DFT results

When TaN(100) [Fm-3m] covered by YZn(110) [Pm-3m], fit 2 is calculated with r²SCAN+rVV10, the work of separation is 2.30 J/m², the shortest distance across is 2.23 Å and the contact potential is 0.649 eV. When NaMgAs(001) [P4/nmm] covered by BaS(100) [Fm-3m] is calculated with r²SCAN+rVV10, the work of separation is 0.812 J/m², the shortest distance across is 2.69 Å and the interface dipole is 0.294 eV.